Calculated properties

We ran r²SCAN on a La atom occupying a Ba lattice site (LaBa) (13-fold site) in Ba₅GaSi₂ (space group Fmmm) (1/20 substitution) and found that its lattice constant a is 12.07 Å, its lattice constant b is 11.98 Å, its lattice constant c is 16.95 Å, its mean distance from the doped site to its 13 nearest neighbours is 3.872 Å and its change in volume per atom is -1.519 %.
We ran r²SCAN on a Ta atom occupying a Ge lattice site (TaGe) in pyrite-type GeN₂ (space group Pa-3) (1/8 substitution) and found that its lattice constant a is 4.739 Å, its mean distance from the doped site to its 6 nearest neighbours is 2.101 Å and its change in volume per atom is 3.962 %.